Calculations on the (10-10) surface of HfNi3Ge2 in P63/mmc (3.5 Å film) with GAM yield a calculated E_gap of 0.0 eV.
With vdW-DF2, we obtain for the (001) surface plane of TiMoSi in #62 (film thickness 16.1 Å) a calculated E_gap of 0.0 eV.
With r²SCAN, we obtain for Ag₄AlIn₃Se₈ in #5 a calculated E_gap of 0.7 eV.
Calculations on NbCoAl₅ in #123 with HSE06 yield a calculated E_gap of 0.0 eV.
With sX-LDA, we obtain for the (11-20) surface of Ga2AlBAs4 in R3m (7.7 Å film) a calculated E_gap of 1.3 eV.
With HSE06, we obtain for the (100) surface of Ni2PtF8 in C2/m (9.2 Å film) (remark: not the ground state) a calculated E_gap of 3.9 eV.
With HSE06, we obtain for In₅AsSb₄ in #82 a calculated E_gap of 0.3 eV.
Calculations on the (010) surface plane of Ba₂ZnNAs in #11 (film thickness 4.1 Å) with HSE06 yield a calculated E_gap of 1.3 eV.
Calculations on InCu₂Ga in #123 with HISS yield a calculated E_gap of 0.0 eV.
Calculations on ScHfCu in P4/nmm with HSE12s yield a calculated E_gap of 0.0 eV.
Calculations on perovskite CaHfS₃ with HSEsol yield a calculated E_gap of 2.2 eV.
With HSE06, we obtain for Cu₂HgSnSTe₃ in #8 a calculated E_gap of 0.4 eV.